First-principles data

Compound	Symmetry	System	Theory	Result
ScAlO3 (scandium orthoaluminate)	R3c	uniaxial [1-100] strain of +1%	MACE-MPA-0+D3(BJ) (machine-learned potential)	energy relative to the unstrained structure 0.844 meV atom⁻¹; uniaxial stress σ (positive in tension) 2.803 GPa
Hf2CN	R-3m	+0.5% uniaxial strain along [100]	CHGNet 0.3.0 (machine-learned potential)	energy relative to the unstrained structure 0.246 meV atom⁻¹; uniaxial stress σ (positive in tension) 1.216 GPa
Ge3Si5	P3m1	-3% biaxial strain parallel to (0001)	GFN1-xTB (tight binding)	energy relative to the unstrained structure 23.89 meV atom⁻¹; average in-plane stress (tensile positive) -5.842 GPa
WMoS2Se2	P-6m2	uniaxial [1-100] strain of -1%	PBE+D3(BJ)	energy relative to the unstrained structure 1.224 meV atom⁻¹; uniaxial stress σ (positive in tension) -2.130 GPa